Simulation summary

At the DFT (PBEsol) level, AuCuHgSiS4 (I-4) (remark: doubtful: the gap is so narrow that the bands may be crossed or inverted) shows a calculated band gap of 0.09 eV.
According to optB88-vdW, rhombohedral ordered Ga0.8Al0.2Sb (#160) (remark: doubtful: the gap is so narrow that the bands may be crossed or inverted) has a calculated band gap of 0.08 eV. In experiments on Ga0.8Al0.2Sb (alloy, F-43m), the band gap is 0.94 eV (300 K, cast ingot, p-type 8.6e17 to 2.8e18 cm-3, optical).
According to hybrid DFT (HSE06), orthorhombic Ca2NiPtGa intermetallic (#44) (external pressure of 3 GPa) has a calculated band gap of 0.00 eV.
According to HISS, trigonal Zr2PtS2Se4 (#156) has a calculated band gap of 0.88 eV.
At the MGGAC level, RhVO4 (I41md) shows a calculated band gap of 0.61 eV.
According to hybrid DFT (HSE06), hexagonal Cu6ZnAl intermetallic (#187) has a calculated band gap of 0.00 eV.
According to B1WC, tetragonal Ba2ZrGeO6 (#123) has a calculated band gap of 3.28 eV.
At the DFT (r2SCAN) level, monoclinic NaIrSeS (#8) shows a calculated band gap of 1.19 eV.